crystal	system	functional	remark	⁹¹Zr Fermi contact term A_iso [MHz]
m-ZrO2	chlorine substituting for oxygen paired with fluorine substituting for oxygen, charge -1, spin 1/2, on the O site with 3 Zr at a mean 2.09 Å and the O site with 3 Zr at a mean 2.09 Å, about C1 symmetry, nucleus: Zr with 6 O at 2.09 to 2.37 Å and 1 Cl at 2.49 Å, with the most spin	PBEsol on HSE06 geometries	hardly checked against measurements for such a metal; this charge is never the stable one; much of the isotropic part may be the PAW potential's error; the isotropic part is numerically unsure by about 3 MHz; the orbital term is left out, and may be large; the isotropic part lacks core polarization	26.8